We ran DFT (r2SCAN) on a neutral tungsten vacancy defect (VW) in WCr2PtN (tungsten chromium platinum nitride) (P4/mmm, No. 123) (40-site supercell) and found that its mean outward shift of the defect site's first shell of neighbours is 0.002 Å and its largest shift of a host atom is 0.150 Å.
We ran DFT-PBEsol on a neutral calcium vacancy defect (VCa) in Ca-Mg-La-Ag compound CaMgLaAg (P4mm, No. 99) (32-site supercell) and found that its mean outward shift of the defect site's first shell of neighbours is -0.122 Å and its largest shift of a host atom is 1.319 Å.
We ran DFT (r2SCAN) on a neutral yttrium vacancy defect (VY) in Ba3YSb3 (barium yttrium antimonide) (C2/c, No. 15) (28-site supercell) and found that its mean outward shift of the defect site's first shell of neighbours is 0.273 Å and its largest shift of a host atom is 0.672 Å.
When a neutral sulfur vacancy defect (VS) (site 2 of 3) in ordered W0.25Mo0.75S0.75Te1.25 (Pm, No. 6) (24-site supercell) is calculated with r²SCAN+rVV10, the mean outward shift of the defect site's first shell of neighbours is -0.072 Å and the largest shift of a host atom is 0.126 Å.
We ran DFT (r2SCAN) on a neutral aluminum vacancy defect (VAl) (site 4 of 4) in Rh-Ni-Al compound Rh2Ni5Al7 (P2/m, No. 10) (28-site supercell) and found that its mean outward shift of the defect site's first shell of neighbours is -0.018 Å and its largest shift of a host atom is 0.068 Å.
We ran DFT (r2SCAN) on a neutral C vacancy (site 5 of 7) in Hf4Zr3C7 (R3m) (42-atom cell) and found that its mean outward shift of the defect site's first shell of neighbours is 0.109 Å and its largest shift of a host atom is 0.110 Å.
We ran DFT (r2SCAN) on a neutral tantalum vacancy defect (VTa) in Cs2TaBr6 (cesium tantalum bromide) (Fm-3m, No. 225) (36-site supercell) and found that its mean outward shift of the defect site's first shell of neighbours is 0.451 Å and its largest shift of a host atom is 0.451 Å.
When a neutral zirconium-on-iron antisite defect (ZrFe) in C15 ZrFe2 (Fd-3m, No. 227) (24-site supercell) is calculated with DFT (r2SCAN), the mean outward shift of the defect site's first shell of neighbours is 0.073 Å and the largest shift of a host atom is 0.089 Å.
When a neutral carbon vacancy defect (Va_C) in V3SiC (Pnma, No. 62) (40-site supercell) is calculated with DFT (r2SCAN), the mean outward shift of the defect site's first shell of neighbours is -0.049 Å and the largest shift of a host atom is 0.381 Å.
We ran DFT (r2SCAN) on a neutral tin-on-bismuth antisite defect (SnBi) in In-Sn-Bi compound In9SnBi2 (P4/mmm, No. 123) (24-site supercell) and found that its mean outward shift of the defect site's first shell of neighbours is -0.016 Å.
When a neutral phosphorus vacancy defect (VP) (site 6 of 6) in TaWMoP3 (tantalum tungsten molybdenum phosphide) (Pmm2, No. 25) (48-site supercell) is calculated with DFT (r2SCAN), the mean outward shift of the defect site's first shell of neighbours is 0.026 Å and the largest shift of a host atom is 0.085 Å.
When a neutral cobalt-on-aluminum antisite defect (CoAl) in Ta-Co-Al compound Ta4CoAl (P4/mcc, No. 124) (24-site supercell) is calculated with DFT (r2SCAN), the mean outward shift of the defect site's first shell of neighbours is -0.074 Å and the largest shift of a host atom is 0.086 Å.
We ran DFT (r2SCAN) on a neutral antimony-on-phosphorus antisite defect (SbP) in Sr4SbP2 (I-42d, No. 122) (28-site supercell) and found that its mean outward shift of the defect site's first shell of neighbours is 0.121 Å and its largest shift of a host atom is 0.172 Å.
We ran DFT (r2SCAN) on a neutral Se vacancy (4-fold site) in La2Se3 (P21/m) (30-atom cell) and found that its mean outward shift of the defect site's first shell of neighbours is 0.229 Å and its largest shift of a host atom is 0.340 Å.
We ran DFT-PBEsol on a neutral oxygen vacancy defect (Va_O) (next to 2 Ru) in VRuMo2O10 (vanadium ruthenium molybdenum oxide) (P4, No. 75) (28-site supercell) and found that its mean outward shift of the defect site's first shell of neighbours is 0.044 Å and its largest shift of a host atom is 0.105 Å.
When a neutral bismuth vacancy defect (VBi) (site 1 of 5) in Bi5SbTe9 (P3m1, No. 156) (45-site supercell) is calculated with r²SCAN+D3(BJ), the mean outward shift of the defect site's first shell of neighbours is -0.048 Å and the largest shift of a host atom is 0.344 Å.
When a neutral beryllium vacancy defect (VBe) in Cs4BeP2 (cesium beryllium phosphide) (R-3m, No. 166) (28-site supercell) is calculated with DFT (r2SCAN), the mean outward shift of the defect site's first shell of neighbours is -0.834 Å and the largest shift of a host atom is 0.834 Å.
When a neutral sulfur vacancy defect (VS) (next to 2 Mo and 1 Ti) in ordered TiW0.5Mo0.5S4 (Pmm2, No. 25) (24-site supercell) is calculated with r²SCAN+D3(BJ), the mean outward shift of the defect site's first shell of neighbours is 0.163 Å and the largest shift of a host atom is 0.481 Å.
When a neutral Sc vacancy (5-fold site) in Sc5Fe2Cu (Fmmm) (32-atom cell) is calculated with DFT (r2SCAN), the mean outward shift of the defect site's first shell of neighbours is 0.261 Å and the largest shift of a host atom is 0.829 Å.
We ran DFT (r2SCAN) on a neutral nickel-on-molybdenum antisite defect (NiMo) in double perovskite Ba2MoNiO6 (40-site supercell) (remark: not the ground state) and found that its mean outward shift of the defect site's first shell of neighbours is 0.110 Å and its largest shift of a host atom is 0.110 Å.
When a neutral Ge vacancy in Ga2GeBi (I-42d) (32-atom cell) is calculated with DFT-PBEsol, the mean outward shift of the defect site's first shell of neighbours is -0.612 Å and the largest shift of a host atom is 0.614 Å.
We ran DFT (r2SCAN) on a neutral zinc vacancy defect (VZn) (next to 1 Ir, 1 La and 12 Zn) in La-Ir-Zn compound LaIrZn11 (P-1, No. 2) (26-site supercell) and found that its mean outward shift of the defect site's first shell of neighbours is -0.023 Å and its largest shift of a host atom is 0.238 Å.
When a neutral beryllium vacancy defect (VBe) (4-fold site) in NaBe4As3 (sodium beryllium arsenide) (R-3m, No. 166) (32-site supercell) is calculated with DFT (r2SCAN), the mean outward shift of the defect site's first shell of neighbours is 0.016 Å and the largest shift of a host atom is 0.205 Å.
We ran hybrid DFT (HSE06) on a neutral oxygen vacancy defect (VO) (next to 1 Hf, 1 Ti and 1 Zr) in ordered Hf0.25Zr0.5Ti0.25O2 (C2/m, No. 12) (36-site supercell) and found that its mean outward shift of the defect site's first shell of neighbours is 0.041 Å and its largest shift of a host atom is 0.129 Å.